Simulation summary

According to r2SCAN, the (11-20) surface of LaZnAsN [P63mc] (4.0 Å film) has a mean NN distance of 2.082 Å, a z_max − z_min of the slab's atomic positions of 2.450 Å and a shortest interatomic distance of 1.885 Å.
At the r2SCAN level, the (110) surface of VRhNiZn [P4mm] (3.8 Å film) shows a mean NN distance of 2.393 Å, a z_max − z_min of the slab's atomic positions of 2.003 Å and a shortest interatomic distance of 2.357 Å.
At the r2SCAN level, a hexagonal Nb4InC2Bi(11-20) slab [P-6m2] (4.9 Å film) shows a mean NN distance of 2.322 Å, a z_max − z_min of the slab's atomic positions of 4.354 Å and a shortest interatomic distance of 2.063 Å.
At the r2SCAN level, the (100) surface of Hf2Zn [I4/mmm] (11.2 Å film) shows a mean NN distance of 2.864 Å, a z_max − z_min of the slab's atomic positions of 9.532 Å and a shortest interatomic distance of 2.831 Å.
At the r2SCAN level, the (010) surface of CuPbAsO4 [P-1] (11.4 Å film) shows a mean NN distance of 1.807 Å, a z_max − z_min of the slab's atomic positions of 10.01 Å and a shortest interatomic distance of 1.665 Å.
According to r2SCAN, a monoclinic Mg2ZnN2(100) slab [C2/m] (4.6 Å film) has a mean NN distance of 2.005 Å, a z_max − z_min of the slab's atomic positions of 3.722 Å and a shortest interatomic distance of 1.958 Å.
At the PBEsol level, the (0001) surface of HoOF [R-3m] (18.8 Å film) shows a mean NN distance of 2.290 Å, a z_max − z_min of the slab's atomic positions of 17.08 Å and a shortest interatomic distance of 2.237 Å.
At the r2SCAN level, the (11-20) surface of AuSn2Bi [R-3m] (6.4 Å film) shows a mean NN distance of 2.829 Å, a z_max − z_min of the slab's atomic positions of 4.603 Å and a shortest interatomic distance of 2.721 Å.
According to r2SCAN, a tetragonal Ta5Rh4Pd(101) slab [P4/mmm] (11.2 Å film) has a mean NN distance of 2.694 Å, a z_max − z_min of the slab's atomic positions of 10.39 Å and a shortest interatomic distance of 2.613 Å.
At the HSE06 level, a rhombohedral RbNbCl6(11-20) slab [R-3m] (14.4 Å film) shows a mean NN distance of 2.492 Å, a z_max − z_min of the slab's atomic positions of 13.33 Å and a shortest interatomic distance of 2.330 Å.
At the r2SCAN level, a tetragonal Y2PdAg(110) slab [P4/mmm] (19.8 Å film) shows a mean NN distance of 2.974 Å, a z_max − z_min of the slab's atomic positions of 17.61 Å and a shortest interatomic distance of 2.831 Å.
At the PBEsol level, a rhombohedral RaSnF6(11-20) slab [R-3] (3.8 Å film) shows a mean NN distance of 2.068 Å, a z_max − z_min of the slab's atomic positions of 2.664 Å and a shortest interatomic distance of 1.977 Å.